First-principles data

AuNiB (Pmn2_1)
functional: PBEsol
volume: 11.7 Å³/atom

Zr4CN (P2/c)
functional: PBE
volume: 17.0 Å³/atom

HfGeSi2O8 (Pmmm)
functional: r2SCAN
volume: 9.5 Å³/atom

In3GaSbAs3 (Pmm2), +2% isotropic strain within the (001) plane
functional: LDA
volume: 28.4 Å³/atom